Simulation summary

the reaction (CH3)2NNH2* → N(CH3)2* + NH2* on Rh(111) precovered with 1.9 acac per nm², 1.57 nm² cell, acac: acetylacetonate by harmonic transition-state theory on optB88-vdW//rev-vdW-DF2 (remark: the same calculation in rev-vdW-DF2 missed its lab check on clean surfaces' barriers; any barrier to entering the layer is left out; may be too fast, as any rise to the separated fragments isn't counted) → log10(reaction probability per collision from the gas) at 300 °C, site blocking by the layer ignored 0.0
the reaction N2H4* → NH2NH* + H* on Mo(110) precovered with 1.8 CH2CHCHCH2 per nm², 1.12 nm² cell by harmonic transition-state theory on rev-vdW-DF2 (remark: this method missed its lab check on clean surfaces' barriers; the layer has a lower arrangement that the search missed; any barrier to entering the layer is left out) → log10(reaction probability per collision from the gas) at 300 °C, site blocking by the layer ignored 0.0
the reaction Ir(CH2CHCH2)3* → Ir(CH2CHCH2)2(CH2CCH2)* + H* on Ir(111) precovered with 5.0 CH3C per nm², 1.61 nm² cell by harmonic transition-state theory on optB88-vdW//rev-vdW-DF2 (remark: the same calculation in rev-vdW-DF2 missed its lab check on clean surfaces' barriers; the barrier may be too low, as DFT didn't follow the whole path; any barrier to entering the layer is left out) → log10(reaction probability per collision from the gas) at 300 °C, site blocking by the layer ignored -0.7
bond-breaking step HCOOH* → COOH* + H* on oxygen-precovered ruthenium (0001), 9.8 O nm⁻², surface cell area 1.02 nm² by harmonic transition-state theory on r2SCAN+rVV10//rev-vdW-DF2 (remark: the same calculation in rev-vdW-DF2 missed its lab check on clean surfaces' barriers; the barrier may be too high, as the path starts above the reactants' lowest state; any barrier to entering the layer is left out) → log10(reaction probability per collision from the gas) at 300 °C, site blocking by the layer ignored -3.1